Simulation summary

At the r2SCAN+U, quasi-harmonic to first order level, CsCr(CO3)2 (space group R-3) shows a mean linear thermal expansivity α (r2SCAN+U, T = 300 K) of 11.0 10⁻⁶/K, a r²SCAN+U average coefficient of linear thermal expansion between 300 and 1000 K of 12.3 10⁻⁶/K, a mean Grüneisen coefficient at 300 K using Hubbard-corrected r2SCAN of 0.97 and a thermal pressure coefficient (∂P/∂T)_V at 300 K (r2SCAN+U) of 1.80 MPa/K.